1. Na4PbSi2Te6 in No. 5: r2SCAN+rVV10 Si–Si nearest-neighbor distance 2.35 Å, first-neighbor distance r(Si–Te) 2.51 Å, first-neighbor distance r(Na–Te) 3.19 Å, first-neighbor distance r(Pb–Te) 3.25 Å
2. CoSb3 in Im-3: r2SCAN first-neighbor distance r(Co–Sb) 2.53 Å